Q: What does vdW-DF-C09 give for the (0 0 1) surface of Ag8Rh [No. 139] (4.1 Å thick film) (remark: doubtful: it includes the strain energy of another functional's geometry)?
A: The γ_surf is 1.58 J m⁻².

Q: What does HSEsol give for the (001) surface of MgScNi [Cmcm] (9.4 Å film) (remark: doubtful: it includes the strain energy of another functional's geometry)?
A: The γ_surf is 1.41 J m⁻².

Task: estimate the DFT (PBEsol) result for the (1 0 0) surface of Nb2RuSi2 [No. 127] (9.1 Å thick film).
Answer: γ_surf 2.87 J m⁻²

Q: What does PET-OMat-S (machine-learned potential) give for the (0 1 0) surface of Co3O6Rb [No. 12] (16.8 Å thick film)?
A: The γ_surf is 0.89 J m⁻².